Computed values

[r2SCAN+U] triclinic NiV2O6: lowest optical phonon frequency at Γ = 112 cm-1
[r²SCAN] Sc2SnO2 (I4/mmm): lowest optical phonon frequency at Γ = 58 cm-1, highest Γ-point phonon frequency without LO–TO splitting = 627 cm-1
[r2SCAN+rVV10] V2O5 (C2/m): lowest optical phonon frequency at Γ = 156 cm-1, highest zone-centre phonon wavenumber with the longitudinal-optical (LO) correction = 1103 cm-1